HSE06 ΔSCF on r2SCAN geometries predicts that an O atom (of a hydroxyl; neighbours Zn at 1.90 Å (which has 4 O), In at 2.15 Å (5 O); H at 0.989 Å; 0.99 Å from the defect) at interstitial H (charge -1; as a hydroxyl; nearest metals Zn at 2.6 Å, In at 2.8 Å, In at 2.8 Å, Zn at 2.9 Å and Zn at 3.1 Å) in low-density amorphous structure of InGaZnO<sub>4</sub> at 4.75 grams per cubic centimetre (remark: a learned potential made the glass; it may ionize in a larger cell; metals trap two of the electrons, and in HSE06 such forms are almost never as stable as charge +1; without the cell's charged background, about 0.2 eV higher per unit of positive charge) has a ΔBE(O 1s) relative to the O mean in the defect-free film of -0.02 eV. r2SCAN+rVV10 predicts that one H2 molecule in Ga<sub>2</sub>O<sub>3</sub> glass (remark: not checked against measurements; a learned potential made the glass; for the intact gas, which may also react with the glass) has a median permeation barrier over 5 cells (highest point on the lowest-barrier path through the glass, relative to the free gas) of 1.80 eV and an activation energy for permeation with ZPE correction (peak of the most favourable route through the glass, measured from the free gas, median across 5 cells) of 1.97 eV. PBEsol ΔSCF on r2SCAN geometries predicts that a nitrogen–silicon defect pair (N<sub>i</sub>–Si<sub>C</sub>) in 4H-SiC (space group #186) (4H polytype, charge +1, on the C site with 4 Si at 1.88 to 1.90 Å, atom: N with 3 Si at 1.68 to 1.69 Å, part of the defect) (remark: such values missed their lab check) has a N 1s binding energy minus that of nitrogen substituting for carbon in charge state +1 of -2.32 eV. r2SCAN with semicore states gives an In atom (bonded to 6 O at 2.06 to 2.41 Å) (the lower in coupling of 2 such) in amorphous InGaZnO_x (In/Ga/Zn molar ratio 3/2/1) (defect-free, quenched sample 2) (remark: such values missed their lab check, which had only other elements; a learned potential made the glass) a ¹¹⁵In NMR quadrupolar coupling parameter C_Q of -238 MHz. r2SCAN+rVV10 predicts that the reaction Al(CH3)3(g) → Al(CH3)2* + CH3* (dissociative adsorption; Al(CH3)2 goes to the P atom and CH3 to the In atom) at two bonded surface atoms (bare In and bare P) on clean InP(110) surface (1.47 nm² cell) has an outward dipole change Δμ per cell (TS − initial surface) of 0.19 e Å and a change in the cell's outward dipole (with the products adsorbed, from the surface before the step) of 0.26 e Å. r2SCAN+rVV10 predicts that the reaction Si-N + H2 → Si-H + H-N of one molecule with one Si-N bond in amorphous Si<sub>44</sub>N<sub>62</sub>H<sub>26</sub> (a model of SiN:H at 20 at.% H concentration) (at one 1.75 Å bond picked for a low transition state, with the attacked Si bonded to 4 N, and the leaving N to 3 Si at angles of 116° and 133° to the bond, before the molecule comes) (remark: the glass is a bond-switching model) has a QTAIM charge of the attacked Si center of 3.05 e and a QTAIM charge of the leaving N atom of -2.28 e. PBEsol on HSE06 geometries predicts that an oxygen divacancy (V<sub>O</sub>–V<sub>O</sub>) in monoclinic ZrO<sub>2</sub> (space group #14) (charge -1, spin 1/2, on the O site with 4 Zr at a mean 2.21 Å and the O site with 4 Zr at a mean 2.21 Å, about Ci symmetry, nucleus: Zr with 7 O at 2.03 to 2.29 Å, 3.93 Å from the atom with the most spin, mean of 2 alike) has an integrated spin magnetization in the atom's Voronoi volume of 0.002 electrons. rev-vdW-DF2 gives CH2CHC(O)CCHC* → CHCHC(O)CCHC* + H* on Mo(110) (remark: not checked against measurements) a surface reaction energy ΔE, each adsorbate in its own cell of -0.54 eV.